Calculated properties

Cl-covered Si(001)-2×1, strained by −3.0% in its plane, reaction SiH4(g) + Cl* → H* + SiH3Cl(g) (exchange with a surface group; the two bonds swap partners) at a surface Si atom, in-plane supercell area 2.22 nm² by rev-vdW-DF2//r²SCAN+rVV10 (remark: not checked against measurements) => activation barrier (from the adsorbed state) 1.59 eV, transition-state energy (relative to the separated reactants) 1.47 eV, reverse barrier (from the adsorbed products) 1.17 eV
methylated amorphous SiO2 (a model of SiOCH), with 2.8 Si-CH3 and 1.4 OH per nm², reaction O-H* + SiMe(NMe2)3 → O-SiMe(NMe2)2* + HNMe2 (SiMe(NMe2)3 = tris(dimethylamino)(methyl)silane), 1.45 nm² cell by optB88-vdW//r²SCAN+rVV10 (remark: r2SCAN+rVV10 missed its lab check on barriers; one patch of a glass that a learned potential made; the slab may have a lower form) => activation barrier (from the adsorbed state) 0.53 eV, transition-state energy (relative to the separated reactants) -0.55 eV